Simulation summary

At the PET-OMat-S (machine-learned potential) level, ordered Hf0.25Ti0.75(0001) surface in P6_3/mmc (4.7 Å slab) shows a surface energy γ of 1.53 J m⁻².

According to r2SCAN meta-GGA, the (001) surface of simple cubic Ge in Pm-3m (10.8 Å film) has a surface energy γ of 0.43 J m⁻². In the lab, Ge (Fd-3m) shows a surface energy of 1.06 J/m² ({111} implied).